Within r²SCAN+rVV10, the etch step (*Ge)(*Si)GeCl2 + H(g) → (*Ge)GeHCl2 + *Si• (H• breaking the Ge-Si back bond, from the Ge side; once the site has reacted with 1 Cl2) on Si₀.₅Ge₀.₅(100)-(2×1):Cl (one Cl per dimer atom) (at a site with one Ge that starts bonded to Cl at 2.18, Cl at 2.27, Si at 2.44 and Ge at 2.52 Å, whose 2.44 Å bond breaks, 1.22 nm² cell) (remark: includes the strain of a crowded layer; one random arrangement of the alloy) is found to have a Ge-H distance at the transition state (a bond that the reaction forms) of 2.81 Å and a scissile Ge–Si bond length in the transition structure of 2.45 Å.